DFT results

- monolayer h-BN on Rh(100): r2SCAN+rVV10 with HSE06 band edges electron barrier 2.671 eV, hole barrier 2.95 eV
- MgMoO$_4$(110) with a ScAl$_3$(110) overlayer: r2SCAN+rVV10 with HSE06 band edges (remark: this method failed a lab check: a barrier's change between two metals on one substrate) electron barrier 0.80 eV, hole barrier 4.31 eV
- HfZn$_2$/ZnSe(110): r2SCAN with HSE06 band edges (remark: this method failed its lab check) electron barrier 0.33 eV, hole barrier 1.96 eV
- VNi$_2$Ga/diamond(100): r2SCAN with HSE06 band edges (remark: this method failed its lab check) electron barrier 3.87 eV, hole barrier 1.43 eV
- monolayer MoTe$_2$ supported on Rh(111): r2SCAN+rVV10 with HSE06 band edges (remark: this method failed a lab check: a barrier's change between two contacts, against spectra) electron barrier 0.802 eV, hole barrier 0.574 eV
- monolayer SnSe on Ti(10-10): r2SCAN+rVV10 with HSE06 band edges (remark: the sheet didn't stay whole; this method failed a lab check: a barrier's change between two contacts, against spectra) electron barrier 0.511 eV, hole barrier 1.034 eV
- α-cristobalite-structured SiO$_2$(001)/Tl(0001) interface: r2SCAN+rVV10 with HSE06 band edges electron barrier 3.07 eV
- P63/mmc Ti3SiC2(0001) on P63mc CdS(10-10): r2SCAN+rVV10 with HSE06 band edges (remark: this method failed a lab check: a barrier's change between two metals on one substrate) electron barrier 0.55 eV, hole barrier 1.64 eV
- monolayer HfSe2 on Os(0001): r2SCAN+rVV10 with HSE06 band edges (remark: this method failed a lab check: a barrier's change between two contacts, against spectra) electron barrier 0.306 eV, hole barrier 0.83 eV
- Ho/ZnSe(110): r2SCAN with HSE06 band edges (remark: this method failed a lab check: a barrier's change between two contacts on one III–V crystal; this method failed a lab check: a barrier's change between two nitrides or other such compounds on Si or Ge; 4f levels left out) electron barrier 0.62 eV, hole barrier 1.67 eV
- Ni2Ga3 on InAlP2(001): r2SCAN with HSE06 band edges (remark: this method failed its lab check) electron barrier 0.98 eV, hole barrier 1.25 eV
- Ti$_2$N/Ge(111): r2SCAN with HSE06 band edges (remark: this method failed its lab check) electron barrier 0.52 eV, hole barrier 0.14 eV
- ZnSb$_2$O$_6$(100) with a MoC(10-10) overlayer: r2SCAN+rVV10 with HSE06 band edges (remark: this method failed a lab check: a barrier's change between two metals on one substrate) electron barrier -0.27 eV, hole barrier 3.08 eV
- I4/mmm MoSi2(001) on P-6c2 BaTiSi3O9(0001): r2SCAN+rVV10 with HSE06 band edges (remark: this method failed a lab check: a barrier's change between two metals on one substrate) electron barrier 1.16 eV, hole barrier 3.91 eV
- InSb–amorphous Sc$_2$O$_3$ interface: r2SCAN with hybrid band edges (remark: a learned potential made the glass; this method failed its lab check) electron barrier 3.278 eV, hole barrier 2.483 eV
- LiTaO$_3$(10−10)/Nb(110) interface: r2SCAN+rVV10 with HSE06 band edges electron barrier 0.83 eV